DFT results

H* on I-precovered, Al/Ni-terminated NiAl(110) (3.2 I/nm²), 0.94 nm² cell by r²SCAN+rVV10//rev-vdW-DF2 (remark: the same calculation in rev-vdW-DF2 missed its lab check on clean surfaces) → formation energy w.r.t. H₂ gas -0.45 eV, adsorption energy penalty vs. the clean surface (positive = weaker binding) 0.00 eV
self-trapped holes (a peroxide at charge +2) in amorphous In-Ga oxide (In:Ga = 1:2), on atoms within a few Å of an O site at the top of the valence band, originally bonded to Ga at 1.84 Å, Ga at 1.87 Å, Ga at 1.89 Å, Fermi level at the conduction band minimum, against the perfect film by HSE06 (relaxed in HSE06) (remark: a learned potential made the glass; not checked against measurements, and a related check on crystals missed; one site in one model) → formation energy at charge +2 4.01 eV, formation energy at charge +1 2.48 eV
W(cyclo[CCHCHCHCHCH])(C6H6) adsorbed on Si-terminated tetragonal WSi2(112) by optB88-vdW//rev-vdW-DF2 (remark: the same calculation in rev-vdW-DF2 missed its lab check) → ΔEf (vs. W(s), CH₄(g), H₂(g)) 12.25 eV
SiH₂I adsorbate on a Si/Ti-terminated (131) slab of C54-type TiSi₂ (bulk axes a < b < c) by RPBE//rev-vdW-DF2 (remark: the same calculation in rev-vdW-DF2 missed its lab check) → formation energy taking SiH₄(g), HI(g) and H₂(g) as reference states -1.69 eV
CNH* on Ir(111) by RPBE//rev-vdW-DF2 (remark: the same calculation in rev-vdW-DF2 missed its lab check) → formation energy taking CH₄(g), NH₃(g) and H₂(g) as reference states 1.93 eV
NH₂NH* on Ru(0001) by optB88-vdW//rev-vdW-DF2 (remark: the same calculation in rev-vdW-DF2 missed its lab check) → energy of formation from NH₃(g) and H₂(g) 0.08 eV
MoCp(NO) adsorbed on Mo(321) by optB88-vdW//rev-vdW-DF2 (remark: the same calculation in rev-vdW-DF2 missed its lab check; some starts fell apart, so it may be short-lived) → energy of formation from Mo(s), CH₄(g), NH₃(g), H₂O(g) and H₂(g) 4.37 eV
CHCHCHCHCH adsorbed on Rh(111) by r²SCAN+rVV10//rev-vdW-DF2 (remark: the same calculation in rev-vdW-DF2 missed its lab check; the slab's lower magnetic state isn't used) → energy of formation from CH₄(g) and H₂(g) 4.32 eV